Calculated properties

Calculations on orthorhombic AsO2 (Pna2_1) with G0W0 with spin-orbit coupling yield a calculated band gap of 4.1 eV.
Calculations on orthorhombic MgNiGeO4 (Imma) with r²SCAN yield a calculated band gap of 2.7 eV.
With r²SCAN, we obtain for orthorhombic TlAgThS3 (Cmcm) a calculated band gap of 2.4 eV.
With HSEsol, we obtain for tetragonal Mg2IrH5 (P4/nmm) a calculated band gap of 1.2 eV.
With HSE06, we obtain for orthorhombic Cu2OCl2 (Fddd) a calculated band gap of 3.1 eV.
With HSE06, we obtain for K3NaCu4Se4 (P-3m1) a calculated band gap of 1.3 eV.
Calculations on monoclinic ordered In1.75Ga0.25O3 (C2/c) with HSE06 yield a calculated band gap of 2.7 eV.
Calculations on K2NiF4-type Ca2SiO4 (I4/mmm) with HSE06 yield a calculated band gap of 6.1 eV.
With PBEsol, we obtain for orthorhombic In2SeS2 (Pbcn) a calculated band gap of 0.0 eV.
Calculations on rhombohedral Li7CuCo8C32O32 (R3m) with r²SCAN yield a calculated band gap of 3.4 eV.
Calculations on monoclinic GdSn22SbO48 (Cm) with HSE06 yield a calculated band gap of 2.8 eV.
Calculations on trigonal Hf2GeTe2 (P-3c1) with r²SCAN+D4 yield a calculated band gap of 0.0 eV.
Calculations on monoclinic Li2AgMn2SiTe6 (C2) with r²SCAN yield a calculated band gap of 0.0 eV.
Calculations on La4CdGa3 (Cm) with r²SCAN yield a calculated band gap of 0.0 eV.
With r²SCAN, we obtain for triclinic Sr8Ca8Y7Ru8O45(BO3) (P1) a calculated band gap of 1.1 eV.
Calculations on trigonal Sr3Pr4O9 (P-3m1) with r²SCANh (remark: 4f levels left out) yield a calculated band gap of 5.0 eV.
With HSE06, we obtain for SnMo3O8 (P3m1) a calculated band gap of 2.4 eV.
Calculations on monoclinic Cs2Cu2MgI3Br3 (P2_1/m) with HSE06 yield a calculated band gap of 3.2 eV.
Calculations on monoclinic GdAg12Cd11Ga12AsTe35 (Cm) with HSE06 yield a calculated band gap of 0.7 eV.
With HSE06, we obtain for orthorhombic (As4S4)(S8)4 (C222) a calculated band gap of 2.6 eV.
With HSEsol, we obtain for monoclinic AuIn18Sb5S36 (Pm) a calculated band gap of 1.5 eV.
Calculations on monoclinic Cd6ZnSb2Te4 (C2) with G0W0 with spin-orbit coupling yield a calculated band gap of 0.9 eV.
Calculations on orthorhombic LiBa3LaTeO8 (Cmcm) with HSE06 yield a calculated band gap of 4.3 eV.
Calculations on Ge2NbOF7 (Pc) with QSGW yield a calculated band gap of 7.3 eV.